DFT results

When V2CoPd9 (space group P4/mmm, tetragonal) is calculated with PET-OMat-S (machine-learned potential), the C44 is 103.6 GPa, the VRH Poisson's ratio is 0.300, the polycrystalline longitudinal elastic wave velocity vl is 5.013 km s⁻¹, the aggregate shear-wave velocity VS is 2.678 km s⁻¹ and the Debye temperature from elastic constants is 364.0 K.
When zinc germanate (space group I-42d, tetragonal) is calculated with MACE-MPA-0 (machine-learned potential), the C44 is 57.14 GPa, the VRH Poisson's ratio is 0.348, the polycrystalline longitudinal elastic wave velocity vl is 5.742 km s⁻¹, the aggregate shear-wave velocity VS is 2.772 km s⁻¹ and the Debye temperature from elastic constants is 398.1 K.